Calculated properties

Within transition-state theory on r2SCAN+rVV10 (no better than guessing on published processes), the initial uptake of bis(ethylcyclopentadienyl)ruthenium after the inhibitor chlorotrimethylsilane (100 Pa; a layer with a one-molecule gap in each cell wherever it stays) on bare Ru(0001) vs. amorphous Si₃N₄ (4.3 nm⁻² NH₂, 4.3 nm⁻² NH) (precursor partial pressure 10 Pa) (remark: this method missed its lab check on sticking probabilities; first steps on ideal surfaces, not a film's selectivity; one patch of a glass that a learned potential made; the slab has a lower form; this approach missed its lab check on selectivity; uptake on Ru(0001) may be too high; uptake on Si3N4 is rough) is found to have a base-10 logarithm of the uptake rate on Ru(0001) relative to Si₃N₄ at 150 °C of 24.2, a base-10 logarithm of the uptake rate on Ru(0001) relative to Si₃N₄ at 250 °C of 20.6 and a base-10 logarithm of the uptake rate on Ru(0001) relative to Si₃N₄ at 350 °C of 18.1.